Computed values

the study of a defect (r2SCAN+rVV10, against HSE06's band edges) run on BiCa₃As (Pmmn), substitutional C impurity at the As site finished: ΔEf of the defect at midgap under optimal growth conditions for its formation = 3.19 eV
a fit to the RPA's screening (on r2SCAN's bands) run on Bi₂Ge₃O₉ (P6₃/m) finished: inverse screening length = 1.30 Å⁻¹
the study of adsorption in BEEF-vdW (on RPBE's structures) run on AlMoB MAB phase(0 1 0) surface (Cmcm), slab: large finished: BEEF-vdW ensemble uncertainty in the C adsorption energy = 0.27 eV, BEEF-vdW ensemble uncertainty in the O adsorption energy = 0.36 eV, BEEF-vdW ensemble uncertainty in the adsorption energy difference between C and O = 0.46 eV
HSE06 hybrid DFT run on Mg4TeO7 (F-43m) finished: atomic volume = 13 A^3/atom
r2SCAN+rVV10 run on Mg₇TeBr₁₂ (R3̄) finished: net magnetic moment μ = 0.0 μ_B/atom
r2SCANh run on Sn₁₅ZrO₃₂ (Fmmm) finished: atomic volume = 12 A^3/atom
r2SCAN+rVV10 run on Nb₂Se₃ (P2₁/m) finished: enthalpy of formation = -1.0 eV atom⁻¹
r2SCAN meta-GGA run on Hf2IrN2 (I4/mmm) (remark: the magnetic order is undecided) finished: maximum local magnetic moment = 0.06 μ_B, μ_0M_s = 0.02 T, absolute spin polarisation at the Fermi level = 11 %, FM stabilisation energy against the most favourable competing order = 0.0 meV per magnetic atom
HSE06 with spin-orbit coupling where it matters, averaged at 300 K, over all directions run on PtPbSe (P2₁3) finished: average hole effective mass (HSE06) = 0.27 m0
r2SCAN meta-GGA run on HgPt₄Nd (F4̄3m) (remark: 4f levels left out) finished: calculated E_gap = 0.0 eV
the study of adsorption in HSE06+D4 (starting from r2SCAN+rVV10's structures) run on Bi₂SrTe₄(0001) surface (R3̄m) finished: CO adsorption energy (HSE06+D4) = -0.11 eV
r2SCAN meta-GGA run on Au₆Ca₂Ge₃ (P6̄2m), neutral Ca vacancy defect finished: net magnetic moment of the vacancy supercell relative to the pristine supercell = 0.00 μ_B
r2SCAN meta-GGA run on Al₁₀Ba₇ (R3̄m) finished: bulk modulus = 32 GPa
r2SCAN meta-GGA run on NaCa8SmTi10Si10O50 (P1) finished: G = 72 GPa, Young's modulus E = 182 GPa
r2SCAN meta-GGA run on Hg (Pm3̄m) finished: net magnetic moment μ = 0.0 μ_B/atom
the study of doping limits (r2SCAN+rVV10, against HSE06's band edges) run on KBi2CuS4 (Cmc21) finished: n-type Fermi-level limit below EC = 0.41 eV, p-type pinning energy relative to the VBM = 0.51 eV
r2SCAN meta-GGA run on Mo₃In₂O₁₂ (Pbcn) finished: crystal density = 3.74 g/cm^3, decomposition energy ΔEd (compound minus competing phases) = -38 meV per atom, E_coh = 5.32 eV atom⁻¹
r2SCAN meta-GGA run on Tc2FeCo (F-43m) finished: crystal density = 9.72 g/cm^3, decomposition energy ΔEd (compound minus competing phases) = 227 meV per atom, E_coh = 5.35 eV atom⁻¹, D(EF) = 0.79 per eV per atom
r2SCAN+rVV10 run on SrBe(PO4)F (P21/c) finished: net magnetic moment μ = 0.0 μ_B/atom
r2SCAN meta-GGA run on Ti12Ga3Ge (Pmmm) finished: crystal density = 5.48 g/cm^3, decomposition energy ΔEd (compound minus competing phases) = 22 meV per atom, E_coh = 4.65 eV atom⁻¹, D(EF) = 0.88 per eV per atom
r2SCAN meta-GGA run on Zr₃Si (P4₂/n) finished: atomic volume = 21 A^3/atom
r2SCAN meta-GGA run on SnSrLi₂O₄ (I4̄2m) finished: enthalpy of formation = -2.3 eV atom⁻¹
r2SCAN meta-GGA run on Al₄NiBa (Pmma) finished: atomic volume = 21 A^3/atom
r2SCAN+U run on Nb₈Co₈Sr₁₅NaO₄₈ (F4̄3m) finished: crystal density = 5.90 g/cm^3, decomposition energy ΔEd (compound minus competing phases) = 16 meV per atom, D(EF) = 0.29 per eV per atom
the study of a defect (r2SCAN, against HSE06's band edges) run on In₂Cu₂SeS₃ (C2), Co interstitial finished: ΔEf of the defect at midgap under optimal growth conditions for its formation = 1.65 eV, ΔEf of the interstitial (EF at mid-gap, μ of the pure element) = 1.65 eV
r2SCAN, without spin-orbit coupling, over all directions run on AlZnAsS (R3m) finished: conduction-band effective mass = 0.21 m0
HSE06+D3 run on Ga₄CdSb₄Se (R3m) finished: calculated direct gap Eg^dir = 0.95 eV, calculated band gap in the presence of spin-orbit coupling = 0.72 eV, crystal density = 5.74 g/cm^3, decomposition energy ΔEd (compound minus competing phases) = 8 meV per atom
RPBE run on Zr2Fe3Al (P63/mmc), (0001) surface (remark: on the Zr side of (0001), next to Zr) finished: dissociative adsorption barrier of gas-phase H₂O (RPBE) = 0.04 eV, RPBE energy barrier for H₂O dissociation from the molecularly adsorbed state = 0.61 eV, transition-state energy ETS for dissociative adsorption of H₂O with the RPBE functional = 0.04 eV, E_ads(dissociated H₂O, adjacent fragments, RPBE) = -1.52 eV
r2SCANh run on La12Bi3PaO28 (C2/m) finished: net magnetic moment μ = 0.0 μ_B/atom
r2SCAN+rVV10 run on SnAs₃(101̄1) surface (R3̄m) finished: WF = 4.4 eV
r2SCAN meta-GGA run on Bi8PtSi7O28 (P1) (remark: the magnetic order is undecided) finished: maximum local magnetic moment = 0.58 μ_B, μ_0M_s = 0.04 T, FM stabilisation energy against the most favourable competing order = 0.0 meV per magnetic atom
r2SCAN+rVV10 run on SbTe (P3̄m1) finished: crystal density = 6.39 g/cm^3, decomposition energy ΔEd (compound minus competing phases) = 2 meV per atom, E_coh = 2.76 eV atom⁻¹, D(EF) = 0.02 per eV per atom